First-principles data

r2SCAN+U predicts that SrAg3Mn4O12 (Im-3) has a CIELAB lightness of 59, a CIE 1976 a* coordinate of -6, a color parameter b* of 0.00 and a C*_ab of 6.
r2SCAN+rVV10 gives tetragonal Ag1 Ba1 Cu1 Sb2 (I-4m2) a CIELAB lightness of 75, a CIE 1976 a* coordinate of 1, a color parameter b* of 0.00 and a C*_ab of 1.
r2SCAN meta-GGA gives trigonal Au1 Bi2 Ni1 (P-3m1) a CIELAB lightness of 85, a CIE 1976 a* coordinate of 0.00, a color parameter b* of -2 and a C*_ab of 2.
r2SCAN meta-GGA gives orthorhombic Ge2 La1 Li1 (Pnma) a CIELAB lightness of 73, a CIE 1976 a* coordinate of 1, a color parameter b* of -3 and a C*_ab of 3.
r2SCAN meta-GGA gives monoclinic Al2 Ni4 Sr3 (C2/m) a CIELAB lightness of 78, a CIE 1976 a* coordinate of 1, a color parameter b* of 2 and a C*_ab of 3.
r2SCAN meta-GGA gives cubic Ag4 Ca1 Ga1 (F-43m) a CIELAB lightness of 89, a CIE 1976 a* coordinate of -5, a color parameter b* of 7 and a C*_ab of 8.
r2SCAN meta-GGA gives monoclinic In2 Pd5 Pt5 (C2/m) a CIELAB lightness of 84, a CIE 1976 a* coordinate of 0.00, a color parameter b* of 4 and a C*_ab of 4.
r2SCAN meta-GGA gives Ba2Pd3CuSn4 (P-4m2) a CIELAB lightness of 82, a CIE 1976 a* coordinate of -5, a color parameter b* of 23 and a C*_ab of 24.
r2SCAN meta-GGA gives orthorhombic Ca2 Ga4 La1 (Immm) a CIELAB lightness of 75, a CIE 1976 a* coordinate of 0.00, a color parameter b* of 0.00 and a C*_ab of 0.00.
r2SCAN meta-GGA predicts that tetragonal Ga8 Ir1 Y2 (P4/mmm) has a CIELAB lightness of 82, a CIE 1976 a* coordinate of 2, a color parameter b* of -1 and a C*_ab of 2.
r2SCAN meta-GGA gives Hf5ZrN6 (C2/m) a CIELAB lightness of 97, a CIE 1976 a* coordinate of -1, a color parameter b* of 6 and a C*_ab of 6.
r2SCAN meta-GGA gives monoclinic Al6 Ga5 Zn1 (C2/m) a CIELAB lightness of 97, a CIE 1976 a* coordinate of 0.00, a color parameter b* of 0.00 and a C*_ab of 0.00.
r2SCAN meta-GGA gives LaYInAl (P4mm) a CIELAB lightness of 83, a CIE 1976 a* coordinate of 0.00, a color parameter b* of 1 and a C*_ab of 1.
r2SCAN meta-GGA predicts that CeNi9Si2 (I41/amd) has a CIELAB lightness of 85, a CIE 1976 a* coordinate of -1, a color parameter b* of 4 and a C*_ab of 5.
r2SCAN meta-GGA gives tetragonal Al4 Au3 Ca2 Pd1 (P-4m2) a CIELAB lightness of 84, a CIE 1976 a* coordinate of 3, a color parameter b* of 0.00 and a C*_ab of 3.
r2SCAN meta-GGA predicts that trigonal Ga8 In3 Sn1 (P3m1) has a CIELAB lightness of 97, a CIE 1976 a* coordinate of 0.00, a color parameter b* of 0.00 and a C*_ab of 0.00.
r2SCAN meta-GGA predicts that orthorhombic La1 Pd2 (Cmcm) has a CIELAB lightness of 73, a CIE 1976 a* coordinate of 2, a color parameter b* of -3 and a C*_ab of 4.
r2SCAN meta-GGA gives orthorhombic Ge1 La2 Pt7 Rh1 (Amm2) a CIELAB lightness of 81, a CIE 1976 a* coordinate of 1, a color parameter b* of 5 and a C*_ab of 6.
r2SCAN+rVV10 gives tetragonal Ga1 Te4 Zn2 (I-42m) a CIELAB lightness of 54, a CIE 1976 a* coordinate of -7, a color parameter b* of -10 and a C*_ab of 13.
r2SCAN meta-GGA gives tetragonal Cu1 Ni4 P3 Y2 (P-4m2) a CIELAB lightness of 72, a CIE 1976 a* coordinate of 4, a color parameter b* of 4 and a C*_ab of 6.
r2SCAN meta-GGA gives tetragonal Mn1 Zn1 Zr2 (P4/mmm) a CIELAB lightness of 76, a CIE 1976 a* coordinate of 3, a color parameter b* of 1 and a C*_ab of 3.
r2SCAN meta-GGA predicts that hexagonal Cu2 Si1 Sn1 Y2 (P-6m2) has a CIELAB lightness of 74, a CIE 1976 a* coordinate of 5, a color parameter b* of 17 and a C*_ab of 18.
r2SCAN meta-GGA predicts that hexagonal Si1 Sr1 Zn1 (P-6m2) has a CIELAB lightness of 74, a CIE 1976 a* coordinate of -3, a color parameter b* of 25 and a C*_ab of 25.
r2SCAN+U gives Sr2CoReO6 (R-3) a CIELAB lightness of 52, a CIE 1976 a* coordinate of 5, a color parameter b* of 10 and a C*_ab of 11.
r2SCAN meta-GGA predicts that tetragonal La2 P3 Pd4 Sn1 (P-4m2) has a CIELAB lightness of 74, a CIE 1976 a* coordinate of -3, a color parameter b* of 6 and a C*_ab of 6.
r2SCAN meta-GGA gives Y2NiAlSi (Imm2) a CIELAB lightness of 77, a CIE 1976 a* coordinate of 4, a color parameter b* of 5 and a C*_ab of 6.
r2SCAN meta-GGA predicts that tetragonal Pd1 Si3 Y1 (I4mm) has a CIELAB lightness of 80, a CIE 1976 a* coordinate of 0.00, a color parameter b* of -1 and a C*_ab of 1.
r2SCAN meta-GGA predicts that YbAg2Si2 (I4/mmm) has a CIELAB lightness of 71, a CIE 1976 a* coordinate of 0.00, a color parameter b* of 3 and a C*_ab of 3.
r2SCAN meta-GGA predicts that orthorhombic Mo2 Ta1 V1 (Pmma) has a CIELAB lightness of 80, a CIE 1976 a* coordinate of -1, a color parameter b* of 2 and a C*_ab of 2.
r2SCAN+rVV10 gives Sr2IrN (I-42d) a CIELAB lightness of 72, a CIE 1976 a* coordinate of -3, a color parameter b* of 6 and a C*_ab of 7.
r2SCAN meta-GGA gives Au2GeTe (R-3m) a CIELAB lightness of 88, a CIE 1976 a* coordinate of 1, a color parameter b* of 3 and a C*_ab of 4.
r2SCAN meta-GGA gives SmAgSi (P-62m) a CIELAB lightness of 75, a CIE 1976 a* coordinate of 0.00, a color parameter b* of -3 and a C*_ab of 3.